ferric oxide (C2/c)
functional: r2SCAN+U
E_f: -1.66 eV atom⁻¹
lab value: Fe2O3 (haematite, R-3c): formation enthalpy = -824.2 kJ/mol (298.15 K)

gallium(III) sulfide (P4̄m2)
functional: HSEsol
E_f: -0.78 eV atom⁻¹
lab value: Ga2S3 (Cc): formation enthalpy = -122.8 kcal/mol, or -1.065 eV/atom (298 K)

Zr₂N₂Te (P2₁/m)
functional: r2SCAN+D4
E_f: -1.70 eV atom⁻¹

YSc2Ge6SbTe12 (C2/m)
functional: r2SCAN+rVV10
E_f: -0.53 eV atom⁻¹